First-principles data

[GGA-PBEsol] Ruddlesden-Popper Ba2O4Zr, zirconium-site gallium, sublattice concentration 1/5 (remark: doubtful): energy of substitution = 6.58 eV
[BEEF-vdW] trigonal Ga2RhSr6 [P31m], neutral vacancy on the gallium sublattice, simulation box of 27 atoms: electronic density of states near the Fermi level (within about 0.4 eV) = 0.791 states/eV per atom
[rev-vdW-DF2] monoclinic Mo3S6Se4W2 [Cm]: enthalpy of formation = -0.86 eV atom⁻¹
[GAM] triclinic Hf3OZr [P1], oxygen-site phosphorus (next to 5 Hf and 1 Zr), sublattice concentration 1/6: electronic density of states near the Fermi level (within about 0.4 eV) = 0.657 states/eV per atom
[r2SCAN+SOC] LaOs2Ga2C [P4/mmm]: electronic density of states near the Fermi level (within about 0.4 eV) = 0.469 states/eV per atom
[TM] monoclinic Ba3Ge3PbSn2Sr3 [C2]: theoretical bandgap = 0.00 eV
[r²SCAN] monoclinic Cr2F8MnZn [C2/m], (100) surface plane, slab thickness = 10.2 Å (remark: not the ground state): net magnetic moment μ = 1.08 μB/atom
[HSE] tetragonal GeRu4SnZn2 [P4/mmm], neutral germanium on the zinc site (8-fold site), simulation box of 32 atoms: electronic density of states near the Fermi level (within about 0.4 eV) = 0.572 states/eV per atom